Computed values

We ran HSE on a neutral Sc-on-Bi antisite in a sheet of BiScTe₃ (35-atom supercell, referenced to the pure elements) and found that its formation enthalpy is -3.05 eV. We ran GGA-PBEsol on a neutral vacant H site in LiH₃N₃C₃O₃Cl (space group R3m, rhombohedral) (28-atom supercell, referenced to the pure elements) and found that its formation enthalpy is 3.07 eV. We ran HSE on a neutral F vacancy in YSeF (space group P4/nmm) (24-atom cell, from the pure elements) (remark: doubtful: it includes the strain energy of another functional's geometry) and found that its formation enthalpy is 6.01 eV. We ran GGA-PBEsol on a neutral vacant N site (site 1 of 4) in Sn₃Si₃N₈ (space group C2, monoclinic) (28-atom supercell, referenced to the pure elements) and found that its formation enthalpy is 1.97 eV. We ran r²SCAN on a neutral Cu interstitial defect in SnGe (space group P6̄m2, hexagonal) (germanium-rich, 36 atoms/cell) (remark: doubtful) and found that its formation enthalpy is 1.40 eV. When a neutral Te vacancy (next to 2 Sn and 1 Zr) in ZrSnTe4 (space group Imma) (24-atom cell, from the pure elements) is calculated with SevenNet-0 (machine-learned potential), the formation enthalpy is 0.61 eV. When a neutral N-on-Ga antisite (site 1 of 3) in Al₃Ga₃NAs₅ (space group Pm, monoclinic) (24-atom supercell, referenced to the pure elements) is calculated with GGA-PBEsol, the formation enthalpy is 3.53 eV. We ran LDA on a neutral vacant Y site (next to 3 Ca, 12 Mg and 1 Y) in Y₃Mg₈Ca (space group P3m1, trigonal) (36-atom supercell, referenced to the pure elements) (remark: doubtful: it includes the strain energy of another functional's geometry) and found that its formation enthalpy is 1.43 eV.